Calculated properties

CdAg6Li (space group C2/m, No. 12) by DFT (r2SCAN) → net moment 0.00 μB per atom
Al10ZnO16 (space group R3m, No. 160) by r2SCAN0 → net moment 0.00 μB per atom
La4Ir2Se (space group R-3m) by optB86b-vdW → net moment 0.00 μB per atom
Cu5SrP3 (space group Cmcm, No. 63) by DFT (r2SCAN) → net moment 0.00 μB per atom
ilmenite-type zinc metagermanate (space group R-3, No. 148) by DFT (r2SCAN) → net moment 0.00 μB per atom
Ga2Ti6N (space group P4/mmm, No. 123) by DFT (r2SCAN) → net moment 0.00 μB per atom
NiLa2Sb (space group Pnma, No. 62) by DFT (r2SCAN) → net moment 0.00 μB per atom
PbDy2O2 (space group I4/mmm) by DFT (r2SCAN) (remark: 4f moments left out) → net moment 0.00 μB per atom
Ga2PbO4 (space group Ama2, No. 40) by r2SCAN+rVV10 → net moment 0.00 μB per atom
CdZnGe2P4 (space group I-4) by r2SCAN+rVV10 → net moment 0.00 μB per atom
wurtz-stannite HgCu2SiS4 by DFT (r2SCAN) → net moment 0.00 μB per atom
ScBiO4 (space group I41md, No. 109) by hybrid DFT (HSE06) → net moment 0.00 μB per atom
Al2CoSi2 (space group C2/m, No. 12) by DFT (r2SCAN) → net moment 0.00 μB per atom
Sr3Fe2MoO9 (space group C2/m) by r2SCAN+U → net moment 0.00 μB per atom
InNi4Sb (space group P-6m2, No. 187) by DFT (r2SCAN) → net moment 0.00 μB per atom
InPdSr (space group Pnma, No. 62) by DFT (r2SCAN) → net moment 0.00 μB per atom